{"compound": "an O vacancy with added 2 H near the interface of amorphous Al2O3 on bixbyite In2O3(001)", "system": "7.3 Å into the bixbyite In2O3 from interface 1", "method": "hybrid DFT (HSE06)", "remark": "one site in one model; shallow levels aren't counted; the passivant doesn't stay bonded at the defect", "stable charge with the Fermi level at the VBM of bixbyite In2O3 [e]": 4, "stable charge with the Fermi level at the CBM of bixbyite In2O3 [e]": 2}
{"compound": "bare Ru(0001) versus amorphous SiO2 with 4.1 OH per nm²", "system": "initial uptake of WF6 with no inhibitor, precursor at 10 Pa", "method": "transition-state theory on optB88-vdW//r2SCAN+rVV10 (no better than guessing on published processes)", "remark": "r2SCAN+rVV10 missed its lab check on sticking probabilities; first steps on ideal surfaces, not a film's selectivity; one patch of a glass that a learned potential made; the limits are for a further step that takes 1 s or no time; the slab has a lower form; this approach missed its lab check on selectivity; uptake on Ru(0001) may be too high", "lower limit of log10 of the uptake rate on Ru(0001) over that on SiO2 (250 °C)": -1.4, "lower limit of log10 of the uptake rate on Ru(0001) over that on SiO2 (400 °C)": -3.6, "lower limit of log10 of the uptake rate on Ru(0001) over that on SiO2 (550 °C)": -5.0, "upper limit of log10 of the uptake rate on Ru(0001) over that on SiO2 (250 °C)": 6.3, "upper limit of log10 of the uptake rate on Ru(0001) over that on SiO2 (400 °C)": 5.8, "upper limit of log10 of the uptake rate on Ru(0001) over that on SiO2 (550 °C)": 5.1}
{"compound": "SiMe3Cl adsorbed on bare W(110)", "system": "coverage 0.88 per nm², intact", "method": "r2SCAN+rVV10", "remark": "this method missed its lab check; at best metastable, as a reacted form is lower in r2SCAN+rVV10", "adsorption energy (negative if bound) [eV]": -0.79}
{"compound": "an O vacancy near the interface of amorphous HfO2 on amorphous Al2O3", "system": "5.2 Å into the amorphous HfO2 from interface 2, at a site bonded to 4 Hf", "method": "hybrid DFT (HSE06)", "remark": "one site in one model; this method missed its lab check", "isotropic Hf-177 hyperfine coupling of the atom with the most spin (charge state -2) [MHz]": 89.9}
{"compound": "amorphous InGaZnO_x (In/Ga/Zn molar ratio 2/1/2)", "system": "O atom (bonded to 2 In, 1 Ga and 1 Zn at 1.98 to 2.28 Å), sample 4, generated by quenching, no defect introduced", "method": "HSE06 on r2SCAN geometries", "remark": "such values missed their lab check; a learned potential made the glass", "quadrupole coupling C_Q of ¹⁷O [MHz]": 3.45}
{"compound": "amorphous InGaZnO4", "system": "O atom (bonded to 3 In and 1 Ga; 2.63 Å from the defect) at interstitial H (charge -1; as H on metal; nearest metals Ga at 1.6 Å, Ga at 2.6 Å, In at 2.7 Å, Zn at 2.9 Å and Ga at 3.0 Å)", "method": "LAK on r2SCAN geometries", "remark": "such values missed their lab check; a learned potential made the glass; usually not the lowest form at this charge", "quadrupole coupling C_Q of ¹⁷O [MHz]": -2.26}
{"compound": "hydroxylated (101) surface of α-cristobalite SiO2, 4.9 OH nm⁻², all single silanols", "system": "reaction O-Zr(C5H5)(NMe2)2* + O3 → O-Zr(C5H5)(NMe2)(NMeCH2-OOOH)* (oxidant's insertion; following O-H* + ZrCp(NMe2)3 → O-Zr(C5H5)(NMe2)2* + HNMe2; the grafted Zr is bonded to one O of the surface), 1.63 nm² supercell", "method": "HSE06-D3(BJ)//r2SCAN+rVV10", "remark": "not checked against measurements; an electron probably moves on adsorption; the surface has already gained unpaired spins", "adsorption energy before reaction (negative if bound) [eV]": -0.82}
{"compound": "clean (0001) surface of ruthenium", "system": "reaction C5HF6O2* + H2 → Hhfac + H* at a full inhibitor layer of hexafluoroacetylacetone (enol) (bound by Hhfac → C5HO2F6* + ½ H2; 2.5 per nm²), surface cell area 1.57 nm²", "method": "RPBE//r2SCAN+rVV10", "remark": "r2SCAN+rVV10 missed its lab check on layers' densities and losses", "transition-state energy (relative to the separated reactants) [eV]": 0.57, "reaction energy (from the separated reactants to the adsorbed products) [eV]": -0.32, "reaction energy (from the separated reactants to the separated products) [eV]": -1.86, "desorption energy of the gaseous product [eV]": -1.54}
{"compound": "gaseous MoH2F3", "system": "name: trifluorodihydridomolybdenum", "method": "r2SCAN-D4//ωB97X-D3(BJ)", "remark": "not checked against measurements", "vertical ionization energy [eV]": 9.47, "adiabatic ionization energy (the cation is rearranged) [eV]": 8.76, "vertical electron affinity [eV]": 0.67, "adiabatic electron affinity [eV]": 2.04, "anion vertical detachment energy [eV]": 3.19}
{"compound": "protonolysis reaction MoCl4 + (CH3)2NNH2 → Mo(CH3N(CH3)NH)Cl3 + HCl in the gas phase", "method": "ωB97X-D3(BJ)", "activation entropy at 298 K and 1 bar (from separated reactants, triplet path) [J/(mol K)]": -183.1, "zero-point contribution to the activation enthalpy (from separated reactants, triplet path) [kJ/mol]": -4.9}
{"compound": "amorphous InGaZnO_x (In/Ga/Zn molar ratio 1/2/1)", "system": "Zn atom (neighbours O at 1.94, 2.01 and 2.04 Å; H at 1.67 Å; nearest metal Ga at 2.85 Å; 1.67 Å from the defect) at interstitial H (charge -1; as H on metal; nearest metals Zn at 1.7 Å, Ga at 1.9 Å, Ga at 2.5 Å, Ga at 2.8 Å and Zn at 3.1 Å)", "method": "LAK ΔSCF on r2SCAN geometries", "remark": "not checked against measurements; a learned potential made the glass; usually not the lowest form at this charge; includes a lasting rearrangement of the glass; without the cell's charged background, about 0.2 eV higher per unit of positive charge", "core-level Zn 2p binding-energy shift (relative to its element's mean in the defect-free film) [eV]": 0.29}
{"compound": "SiH3N(CH3)2 adsorbed on the Mo (321) facet", "method": "rev-vdW-DF2", "remark": "some starts fell apart, so it may be short-lived", "zero-point energy change on adsorption [eV]": -0.04, "net Bader charge on the adsorbate [e]": -0.79, "work function change on adsorption (one adsorbate per 1.11 nm²) [eV]": -0.53, "highest harmonic wavenumber of the adsorbate [cm-1]": 3016}
{"compound": "Al(N(CH3)2)F2 adspecies on the (110) surface of Al/Co-terminated CoAl", "method": "RPBE//rev-vdW-DF2", "remark": "the same calculation in rev-vdW-DF2 missed its lab check on binding energies", "harmonic free energy of adsorption at 10 Pa (200 °C) [eV]": 0.31, "harmonic free energy of adsorption at 10 Pa (300 °C) [eV]": 0.60, "harmonic free energy of adsorption at 10 Pa (400 °C) [eV]": 0.88}
{"compound": "Si2N2O", "space_group": "Cmc21", "system": "C on N's site next to interstitial H, charge 0, atom: Si with 1 O at 1.63 Å, 2 N at 1.72 to 1.73 Å and 1 C at 1.82 Å, 1.8 Å from the defect", "method": "r2SCAN ΔSCF", "remark": "such values missed their lab check; the frozen core may make Si's shifts 10 to 20% too large", "core-level Si 2p binding-energy shift (relative to the perfect crystal) [eV]": -0.40, "initial-state part of the Si 2p shift (relative to the perfect crystal) [eV]": -0.30, "final-state (screening) part of the Si 2p shift (relative to the perfect crystal) [eV]": -0.10}
{"compound": "rutile-type TiO2 with 2 substitutional Al on the Ti sublattice and 1 vacancy on the O sublattice per 16-formula-unit cell", "system": "lowest arrangement found, (101) film strained 50% of the way to the lattice of SnO2, space group P1", "method": "r2SCAN+rVV10", "remark": "not checked against measurements; the rutile cell can't hold a distortion that may lower it; for one orientation of the dopants", "mean bond length of Al [Å]": 1.916, "shortest bond of Al [Å]": 1.855, "effective coordination number of Al": 5.9, "largest displacement of Al from its ideal site [Å]": 0.08, "mean bond length of Ti [Å]": 1.941, "shortest bond of Ti [Å]": 1.737}
{"compound": "La-doped wurtzite Al0.75Sc0.25N with La on 8.33% of cation sites", "system": "(0001) film, +3% biaxial strain, one Al32Sc12La4N48 SQS, single-domain", "method": "DFT (r2SCAN)", "remark": "not checked against measurements", "piezoelectric constant e33 [C/m²]": 3.03, "piezoelectric constant e31 [C/m²]": -0.56, "piezoelectric constant e15 [C/m²]": -0.23, "piezoelectric constant e31,f of a clamped film [C/m²]": -2.51}
{"compound": "substitutional Cl at the O site in a-InGaZnO with In:Ga:Zn = 1:3:6", "system": "O site with initial bond lengths O–In = 2.12, 2.29, 2.41 Å and O–Zn = 2.15 Å", "method": "hybrid DFT (HSE06)", "remark": "a learned potential made the glass; not checked against measurements; one site in one model; includes a lasting rearrangement of the glass", "reaction energy of filling the O vacancy (negative if favourable) (from ½Cl2, charge 0 when empty and +1 when filled, Fermi level at the conduction band minimum) [eV]": -2.40, "reaction energy of filling the O vacancy (negative if favourable) (from ½Cl2, charge +2 when empty and +1 when filled, Fermi level at the conduction band minimum) [eV]": -2.43}
{"compound": "AlN:Er (25 cat%), layered hexagonal structure with the layers fixed flat", "system": "relaxed lattice parameters and positions (zero stress), one Al36Er12N48 SQS, no configurational averaging", "method": "r2SCAN+rVV10", "mean Bader charge of Al [e]": 2.50, "mean Bader charge of Er [e]": 1.89, "mean Bader charge of N [e]": -2.35}
{"compound": "AlSb", "space_group": "F-43m", "system": "vacancy on Al's site, charge -3, no free-carrier scattering", "method": "PBEsol (partly with r2SCAN force constants) + T-matrix and Boltzmann transport", "remark": "the same calculation in r2SCAN missed its lab check on dopants that give free carriers; the defect's scattering is probably a little low; the change in the bonds probably reaches beyond the atoms calculated; from a small supercell, whose images affect the defect strongly; a lower structure may have been missed; this charge state may not be the stable one", "lattice thermal conductivity at 300 K (1e17 defects/cm³) [W/(m K)]": 40.6, "lattice thermal conductivity at 300 K (1e18 defects/cm³) [W/(m K)]": 39.2, "lattice thermal conductivity at 300 K (1e19 defects/cm³) [W/(m K)]": 31.0, "lattice thermal conductivity at 300 K (1e20 defects/cm³) [W/(m K)]": 14.7, "lattice thermal conductivity at 300 K (1e21 defects/cm³) [W/(m K)]": 5.15}
{"compound": "Er-doped wurtzite AlN with Er on 8.33% of cation sites", "system": "fully relaxed, one Al44Er4N48 SQS, lowest unconstrained polarization switching pathway found for 48 f.u.", "method": "HSE06 on r2SCAN+rVV10 geometries", "remark": "4f levels left out", "calculated band gap (at the transition state) [eV]": 4.60}
{"compound": "Hf0.5Zr0.5O2 in space group Pca2₁ (No. 29)", "system": "-2% biaxially strained (111) film, disorder represented by a single Hf16Zr16O64 SQS, concerted polarization flip along the tetragonal pathway", "method": "DFT (PBEsol)", "remark": "the same calculation in r2SCAN+rVV10 missed its lab check; real films switch at far lower fields", "intrinsic coercive field from the path's steepest slope (forward) [MV/cm]": 11.3, "intrinsic coercive field from the path's steepest slope (backward) [MV/cm]": 12.0}
{"compound": "bilayer PtS2 with parallel AbC AbC stacking", "system": "bottom-up stacking notation, uppercase anions", "method": "rev-vdW-DF2", "remark": "not checked against measurements", "interlayer shear mode of rigid layers [cm-1]": 30.2, "interlayer breathing mode of rigid layers [cm-1]": 27.4}
{"compound": "indium gallium oxide (amorphous, 3 In per 1 Ga)", "system": "O atom (bonded to 2 In and 1 Ga at 1.90 to 2.09 Å), sample 2, generated by quenching, no defect introduced", "method": "LAK on r2SCAN geometries", "remark": "such values missed their lab check; a learned potential made the glass", "quadrupole coupling C_Q of ¹⁷O [MHz]": 4.99}
{"compound": "the reaction H2O* + Cl* → HCl* + OH* on Mo/N-terminated β-Mo2N(001)", "method": "optB88-vdW//rev-vdW-DF2", "remark": "not checked against measurements", "reaction energy (each species adsorbed separately) [eV]": 1.31}
{"compound": "Σ3 (44-5)/(-2-27) asymmetric tilt grain boundary about [1-10] in NiAl (CsCl structure)", "method": "DFT (PBEsol)", "remark": "not checked against measurements", "work of separation [J/m²]": 4.31}
{"compound": "RhCl(PF3)2* dissociation to Rh(PF3)2* + Cl* at the (211) surface of rhodium", "method": "RPBE//rev-vdW-DF2", "remark": "this method puts whole depositions too far uphill; a bond is so stretched that an adsorbate may be little more than its pieces", "reaction energy (each species adsorbed separately) [eV]": -0.83}
{"compound": "polar orthorhombic (Pca21) HfO2 with Gd on 6.25% of the cation sites and compensating vacancies on 1.56% of the O sites", "system": "biaxially strained (-1%) (111) film, one Hf30Gd2O63 special quasi-random supercell, monodomain state, direction 1 the long axis and direction 3 the polar axis, with P measured from fluorite", "method": "r2SCAN+rVV10", "remark": "not checked against measurements", "elastic constant C11 [GPa]": 409, "elastic constant C22 [GPa]": 401, "elastic constant C33 [GPa]": 393, "elastic constant C23 [GPa]": 135, "elastic constant C13 [GPa]": 130, "elastic constant C12 [GPa]": 166}
{"compound": "bare TiN(100) against amorphous SiO2 terminated by 4.1 OH per nm²", "system": "initial uptake of tricarbonyl(cycloheptatriene)molybdenum after the inhibitor butanal (100 Pa; a full layer wherever it stays), 10 Pa precursor partial pressure", "method": "transition-state theory on optB88-vdW//r2SCAN+rVV10 (no better than guessing on published processes)", "remark": "r2SCAN+rVV10 missed its lab check on sticking probabilities; first steps on ideal surfaces, not a film's selectivity; one patch of a glass that a learned potential made; the limits are for a further step that takes 1 s or no time; the slab has a lower form; this approach missed its lab check on selectivity; uptake on SiO2 may be too low; uptake on TiN(100) may be too low", "lower limit of log10 of the uptake rate on TiN(100) over that on SiO2 (150 °C)": -34.6, "lower limit of log10 of the uptake rate on TiN(100) over that on SiO2 (250 °C)": -26.5, "lower limit of log10 of the uptake rate on TiN(100) over that on SiO2 (350 °C)": -22.6, "upper limit of log10 of the uptake rate on TiN(100) over that on SiO2 (150 °C)": -30.9, "upper limit of log10 of the uptake rate on TiN(100) over that on SiO2 (250 °C)": -22.9, "upper limit of log10 of the uptake rate on TiN(100) over that on SiO2 (350 °C)": -17.5}
{"compound": "Cu2O(100) with bridging OH at an areal density of 5.6/nm², standing in for copper's native oxide", "system": "reaction Ru(EtCp)2 → C14H17Ru* + H* (by C-H scission, and then H2O leaves to the gas; Ru(EtCp)2 = bis(ethylcyclopentadienyl)ruthenium) at a full inhibitor layer of aniline (bound by aniline + OH* → C6H6N* + H2O; 4.2 per nm²), less one molecule per cell,, surface cell area 1.43 nm²", "method": "optB88-vdW//r2SCAN+rVV10", "remark": "not checked against measurements", "reaction energy (from the separated reactants to the adsorbed products) [eV]": 0.24, "reaction energy (from the separated reactants to the separated products) [eV]": 1.25}
{"compound": "gallium nitride (GaN)", "system": "N antisite on the Ga site (NGa), charge -1, spin 1/2, about Cs symmetry, nucleus: Ga with 4 N at 1.93 to 2.14 Å, 3.08 Å from the atom with the most spin, mean of 2 alike", "method": "hybrid DFT (HSE06)", "quadrupole coupling eQVzz/h of ⁶⁹Ga [MHz]": 24.2, "field-gradient asymmetry η": 0.76, "net spin on the atom (in its Voronoi cell) [electrons]": 0.005, "net s spin on the atom (in its PAW sphere) [electrons]": 0.001, "net p spin on the atom (in its PAW sphere) [electrons]": 0.001, "net d spin on the atom (in its PAW sphere) [electrons]": 0.001}
{"compound": "Al(CH3)Cl2 adsorbed on the Cu (111) facet", "method": "rev-vdW-DF2", "shortest bond from adsorbate Al to surface Cu [Å]": 2.50, "shortest bond from adsorbate Cl to surface Cu [Å]": 2.50, "Al-C bond length within the adsorbate [Å]": 1.96, "C-H bond length within the adsorbate [Å]": 1.10, "Al-Cl bond length within the adsorbate [Å]": 2.24}
{"compound": "I atom transfer from adsorbed SiH2I2 to the Si-terminated CoSi2(111) surface, leaving SiH2I*", "method": "rev-vdW-DF2", "Si-I distance in the transition state (breaking bond) [Å]": 2.67, "magnitude of the transition state's imaginary frequency (rigid slab) [cm-1]": 138, "net Bader charge on the adsorbate in the transition state [e]": 0.06, "zero-point correction to the forward barrier [eV]": -0.03}